First-principles data

r2SCAN meta-GGA run on Na₂SeO₄ (I-42m, #121), on the lattice of Na2TeO4 finished: theoretical energy gap = 4.45 eV